Simulation summary

Calculations on Pt₂CoCr [No. 139] with r2SCAN yield a largest spin moment within a sphere of 2.97 μB.

Calculations on Hf₄CN₃ [No. 221] with r2SCAN yield an electrons per atom (filled shells, Hf 5d) of 2.4, a band centre from the Fermi level (filled shells, Hf 5d) of -4.65 eV, an electrons per atom (filled shells, C 2p) of 3.4, a band centre from the Fermi level (filled shells, C 2p) of -4.16 eV, an electrons per atom (filled shells, N 2p) of 4.1 and a band centre from the Fermi level (filled shells, N 2p) of -5.75 eV.